Simulation summary

compound  case  functional  remark  theoretical energy band gap (counting any defect levels) [eV]
vacancy-compensated Lu-doped Pca2₁ Hf0.5Zr0.5O2, Lu on 12.5% of cation sites and vacancies on 3.12% of O sites  σ = 0, single SQS configuration, Hf14Zr14Lu4O62  HSE06 on r²SCAN+rVV10 geometries  not checked against measurements  5.3
m-phase ZrO2 (P21/c) containing lanthanum at 6.25% and tantalum at 6.25% of all cations  in-plane cell vectors of the polar phase's (001) plane scaled by -2% biaxial strain, own orientation of lowest energy, one special quasi-random Zr28La2Ta2O64 cell  HSE06 on r²SCAN+rVV10 geometries  not checked against measurements  5.1